DFT results

Crystal & Case & Theory & Remark & Result \\
\hline
α-cristobalite SiO₂(101) with 4.9 Q3 silanols (single Si-OH) per nm² & reaction O-Hf(MeCp)2(OMe)* + H2O + H2O → O-Hf(MeCp)2(OH)* + MeOH + H2O (co-reactant's ligand exchange; following O-H* + Hf(MeCp)2Me(OMe) → O-Hf(MeCp)2(OMe)* + CH4; the grafted Hf is bonded to one O of the surface), 1.63 nm² cell & ωB97M-V//r2SCAN+rVV10 & r2SCAN+rVV10 missed its lab check on barriers; a higher saddle may lie on the way & forward reaction barrier from the adsorbed state 0.93 eV; ΔETS with reactants at infinite separation as reference -0.21 eV; Ea,rev (from adsorbed products) 0.24 eV; energetic span δE, max(Ej − Ei) with state j after state i, desorption included 1.50 eV \\
bare Si(001)-2×1 surface & reaction SiH2Cl2(g) → SiHCl2* + H* (dissociative adsorption) at facing atoms of two dimer rows (bare Si and bare Si), 2.36 nm² cell & RPBE//r2SCAN+rVV10 & r2SCAN+rVV10 missed its lab check on barriers; a state with two lone dangling bonds may have a lower, spin-polarized form & forward reaction barrier from the adsorbed state 0.18 eV; ΔETS with reactants at infinite separation as reference 0.60 eV; barrier for the reverse reaction 1.85 eV; overall energy barrier (largest rise from any state to a later one) 0.60 eV \\